With HSE, we obtain for K1 Rb1 S1 [P4$_{2}$/mmc, tetragonal] a computed E$_{g}$ (direct) of 3.076 eV.

Calculations on Ge1 In2 S1 Te2 [P3m1, trigonal] with r2SCAN+SOC yield a volume per atom of 27.4 Å3/atom.

Calculations on C1 F2 Y2 [P-3m1, trigonal] with DD-RSH-CAM yield a computed E$_{g}$ (direct) of 2.506 eV.

Calculations on Au5 Sn1 [R32, rhombohedral] (pressurized to 20 GPa) with LDA (VWN) yield a computed VBM–CBM gap of 0.00 eV. Experimentally, Au5 Sn1 (R32) at ambient pressure has a band gap of 0 eV (a metal, no gap).

With GGA-PBEsol, we obtain for Ag1 Cu1 Ga2 La1 [I-4m2, tetragonal] a formation energy per atom of -0.42 eV atom⁻¹.

With DFT-LDA, we obtain for Al1 Cd1 P1 S1 [R3m, rhombohedral] a formation energy per atom of -0.67 eV atom⁻¹.

With PET-OMat-S (machine-learned potential), we obtain for SrCaPt2Ga4 [Amm2] a lowest zone-centre optic mode frequency (negative when imaginary) of 68.81 cm-1.

Calculations on Ag2 B1 [Fm-3m, cubic] with HISS yield a computed VBM–CBM gap of 0.00 eV.